Computed values

Task: estimate the r²SCAN+U result for triclinic Cs3NiO2(O2)2 (space group P-1).
Answer: formation energy -1.10 eV/atom

Q: What does HSEsol give for monoclinic CaCuScS3 (space group P21/m)?
A: The formation energy is -1.81 eV/atom.

Task: estimate the r²SCAN result for triclinic CaCoO(AsO4) (space group P-1) (non-spin-polarized).
Answer: formation energy -1.85 eV/atom

Q: What does r²SCAN give for orthorhombic Ti3ZnGa4Al2 (space group Cmmm)?
A: The formation energy is -0.45 eV/atom.

Q: What does r²SCAN give for hexagonal ZrNbNi2Ga2 (space group P-62m)?
A: The formation energy is -0.55 eV/atom.

Task: estimate the r²SCAN result for cubic ordered LaMg0.5Zn0.5 (space group Fm-3m).
Answer: formation energy -0.18 eV/atom

Q: What does r²SCAN give for hexagonal HfWBe4C4 (space group P63/mmc)?
A: The formation energy is -0.36 eV/atom.

Q: What does r²SCAN give for rhombohedral Sr3Pt18Au4 (space group R-3m)?
A: The formation energy is -0.40 eV/atom.

Q: What does r²SCAN give for rhombohedral LiLuO2 (space group R-3m)?
A: The formation energy is -3.09 eV/atom.

Q: What does r²SCAN give for B2 LuCd?
A: The formation energy is -0.32 eV/atom.

Q: What does GGA-PBEsol give for Na2CdO2 (space group Pbcn)?
A: The formation energy is -1.20 eV/atom.

Task: estimate the HSE06 result for NaAl(SO4)2 (space group C2/m).
Answer: formation energy -1.93 eV/atom

Q: What does r²SCAN give for tetragonal ordered AlAs0.5P0.5 (space group P-4m2)?
A: The formation energy is -0.68 eV/atom.

Q: What does r²SCAN+U give for triclinic CsFe2AsO3(AsO4) (space group P1)?
A: The formation energy is -1.66 eV/atom.

Q: What does GGA-PBEsol give for hexagonal NaCu3S3 (space group P-6m2)?
A: The formation energy is -0.38 eV/atom.

Task: estimate the GGA-PBE result for monoclinic Li3Si (space group C2/m).
Answer: formation energy -0.18 eV/atom

Task: estimate the GGA-PBE result for TaSbO4 (space group C2/c).
Answer: formation energy -2.22 eV/atom

Q: What does r²SCANh give for rhombohedral LiInSe2 (space group R-3m)?
A: The formation energy is -1.02 eV/atom.

Q: What does r²SCAN give for monoclinic Na2MnSnS4 (space group P2/m)?
A: The formation energy is -1.03 eV/atom.

Q: What does r²SCAN+rVV10 give for tetragonal Ag2CdHfTe4 (space group P-42m)?
A: The formation energy is -0.47 eV/atom.

Task: estimate the r²SCAN+U result for rhombohedral Fe3IrF12 (space group R-3c).
Answer: formation energy -2.36 eV/atom

Q: What does r²SCAN give for orthorhombic AgBiHf2O6 (space group Pmn21)?
A: The formation energy is -2.55 eV/atom.

Task: estimate the GGA-PBE result for Mn2Co2C (space group P4/mmm).
Answer: formation energy 0.07 eV/atom

Task: estimate the r²SCAN result for Co2MoGa (space group Fm-3m).
Answer: formation energy -0.08 eV/atom